First-principles data

Ti_Mo substitution at the coincidence-site-lattice interface between tetragonal MoSi₂(110) and bcc Ta(110), interfacial solute density of one atom per 1.06 nm², 3:7 surface cells in coincidence at 24.7°, tantalum layer strained by 1.4% and -3.1% / r2SCAN (remark: not checked against measurements; an idealized interface, with no sites tried inside the Ta; the conductor would break within itself first) / energy to segregate from a substitutional site in bulk MoSi₂ to the Ta fracture surface (negative if bound) 1.53 eV
S-on-Mo substitution at the tetragonal-MoSi₂(110)/Ru(0001) coincidence interface, interfacial solute density of one atom per 1.24 nm², 7:19 surface cells in coincidence at 4.2°, ruthenium layer strained by 1.6% and 1.3% / r2SCAN (remark: not checked against measurements; an idealized interface, with no sites tried inside the Ru; the conductor would break within itself first) / energy to segregate from a substitutional site in bulk MoSi₂ to the Ru fracture surface (negative if bound) -7.08 eV
Si on the Mo site at the (103)[010] symmetric tilt grain boundary in C11b MoSi₂, antisite coverage of 1 atom per 0.99 nm² / r2SCAN (remark: not checked against measurements) / surface segregation energy of an antisite defect in bulk MoSi₂, most stable site on either fracture surface, negative if bound -4.26 eV